DFT results

CdZn3Se4 [P-4m2], +1.5% biaxial strain in the (110) plane
functional: DFT-PBEsol
lowest zone-center optical phonon frequency (negative if imaginary): 43.70 cm⁻¹

VIr2Ni2 [C2/m]
functional: DFT-HSE06
lowest zone-center optical phonon frequency (negative if imaginary): 109.5 cm⁻¹

D022 TaPt3 [I4/mmm]
functional: PET-MAD-S 1.6 (machine-learned potential)
lowest zone-center optical phonon frequency (negative if imaginary): 110.3 cm⁻¹

YIn2BiSeS3 [Pm]
functional: DFT-PBEsol
lowest zone-center optical phonon frequency (negative if imaginary): 39.13 cm⁻¹

SrPbCdO2Br2 [Cm], on the lattice of BaPbCdO2Br2
functional: DFT-PBEsol
lowest zone-center optical phonon frequency (negative if imaginary): 47.45 cm⁻¹

Hf3CN2 [P-62m]
functional: PET-OMAD-S (machine-learned potential)
lowest zone-center optical phonon frequency (negative if imaginary): 64.31 cm⁻¹

LiTiRhPb [F-43m], keeping the LiZrRhPb lattice
functional: DFT-PBEsol
lowest zone-center optical phonon frequency (negative if imaginary): 139.7 cm⁻¹
extraordinary minus ordinary refractive index: 0.000

AuFeO2 [R-3m]
functional: DFT-PBEsol
remark: doubtful: it relaxed to a cell whose proportions differ from the given one's by over 8%
lowest zone-center optical phonon frequency (negative if imaginary): 98.71 cm⁻¹

HfTeSe [C2/m], pressure: 6 GPa
functional: r2SCAN+D3(BJ)
lowest zone-center optical phonon frequency (negative if imaginary): 66.26 cm⁻¹

LaBr2 [R3m], (0001) biaxial strain, ε = +2.4%
functional: rVV10
lowest zone-center optical phonon frequency (negative if imaginary): 85.76 cm⁻¹

BaZnGa2Al [I-4m2]
functional: DFT-HSE06
lowest zone-center optical phonon frequency (negative if imaginary): 78.46 cm⁻¹

Ca2RhAgN [P4/mmm]
functional: DFT-PBEsol
lowest zone-center optical phonon frequency (negative if imaginary): 38.29 cm⁻¹
phonon resistivity ρph perpendicular to c at T = 300 K: 25.57 uOhm cm
e-ph resistivity at 300 K (I ∥ c): 3.416 uOhm cm
total EPC strength λ: 0.173
electronic mean free path ℓ at 300 K: 17.93 nm